First-principles data

With DFT-PBEsol, we obtain for an In_Cd center (site 1 of 8) in ordered CdS0.75Se0.25 in R3m (substitution level 1/24) (remark: doubtful: the cell, or its vacuum, may be too small for this result) a calculated width of the largest electronic gap close to E_F of 0.338 eV.
With rev-vdW-DF2, we obtain for the (101) surface plane of GaCo4Sc5 in P4/mmm (slab thickness = 9.2 Å) a total magnetic moment per atom of 0.13 μB per atom.